First-principles data

When the recoil ejection of Ti from the surface of initially bare TiN(100), then modified (N replaced by O: 8.4 per nm²) (kick along the outward normal to the Ti atom, which has 2 Ti-N and 3 Ti-O bonds to the surface and lies 0.36 Å below the highest atom, 0.71 nm² cell at 0 K, one trajectory after a recoil of 6.922 eV) is calculated with r2SCAN molecular dynamics, the titanium height increase Δh at 111.95 fs is 3.51 Å and the titanium height increase Δh at 142.83 fs is 4.02 Å.